- Co₆Ge₆Ti (101̄1) surface in #191, film 7.6 angstroms in thickness: PET-OMat-S (machine-learned potential) γ_surf 1.5 J/m2
- MoSe₄Ti in #187, V_Ti× center, 24-site supercell: optB88-vdW (remark: doubtful) electronic DOS in a window of about ±0.4 eV centered on the Fermi energy 0.278 states/eV per atom
- ordered W₀.₅Mo₀.₅N (101̄0) surface in #164, film 4.9 angstroms in thickness: LDA work function 4.8 eV
- Cd₃Se₂Te (110) surface in #36, film 8.7 angstroms in thickness: r2SCAN calculated smallest direct gap 1.923 eV